Task: estimate the PBEsol+DMFT result for Co1 P1 Te1 in #14.
Answer: max. long-lived d moment (PM state) 0.000 μ_B, maximum equal-time d-shell moment 1.319 μ_B and QP mass enhancement 1.146

Task: estimate the DFT (PBEsol) result for Mo incorporated on the Nb sublattice in A15 Nb<sub>3</sub>Al (site fraction 1/24).
Answer: substitution energy E<sub>sub</sub> -0.03 eV

Q: What does optB86b-vdW give for Cr1 O4 Ru1(100) surface in #65 (12.6 Å thick film) (remark: doubtful)?
A: The density of electronic states g(E) within roughly 0.2 eV on either side of the Fermi level is 0.661 states/eV per atom, the spin polarization near E<sub>F</sub> is 18.66 % and the maximum spin magnetic moment on a single atom is 2.027 μ_B.

Task: estimate the DFT (r2SCAN) result for Au2 Cu1 Mg3 Y3 in #189.
Answer: a-axis length 7.598 Å, unit-cell edge length c 3.997 Å, density 6.624 g/cm³, avg. NN distance r<sub>NN</sub> 2.871 Å and shortest nearest-neighbor distance 2.701 Å

Task: estimate the DFT (r2SCAN) result for a neutral P antisite on the Pd site in P2 Pd1 Rb2 in #63 (periodic cell with 30 atoms).
Answer: net magnetic moment of the simulation cell (spin only) 1 μ_B and maximum spin magnetic moment on a single atom 0.200 μ_B

Q: What does DFT (r2SCAN) give for Ag incorporated on the Rh sublattice in Ba1 Rh2 Zn1 in #166 (with 25% silver)?
A: The density of electronic states g(E) within roughly 0.4 eV on either side of the Fermi level is 0.541 states/eV per atom.

Q: What does DFT (r2SCAN) give for Al3 Au1 Sr2 Zn4 in #115?
A: The density of electronic states g(E) within roughly 0.4 eV on either side of the Fermi level is 0.403 states/eV per atom.

Q: What does hybrid DFT (HSE06) give for a (100)-oriented film of Ir1 Si1 Zr1 (film thickness ~13 Å)?
A: The calculated bandgap is 0.00 eV.

Task: estimate the DFT (PBEsol) result for a neutral vacancy on the Sn sublattice (next to 4 S and 2 Se) in a sheet of S1 Se1 Sn1 (periodic cell with 24 atoms).
Answer: EA 5.29 eV

Q: What does DFT (r2SCAN) give for the neutral N interstitial in Ag1 La4 Mg3 in #123 (32-atom cell, chemical potentials of the pure elements)?
A: The E<sub>form</sub> is -2.72 eV.

Q: What does DFT (PBEsol) give for Y incorporated on the Ti sublattice in cubic TiS<sub>2</sub> (site fraction 1/16)?
A: The calculated energy gap between occupied and unoccupied states is 0.000 eV.

Q: What does hybrid DFT (HSE06) give for At2 Bi3 Li1 O4(110) surface in #38 (4.0 Å thick film)?
A: The avg. NN distance r<sub>NN</sub> is 2.228 Å, the slab thickness between the outermost nuclei is 2.449 Å and the shortest nearest-neighbor distance is 1.902 Å.